Calculated properties

Crystal	Symmetry	Functional	Computed least direct gap [eV]
LiTlTcF$_6$	P-31c	HSE06	4.25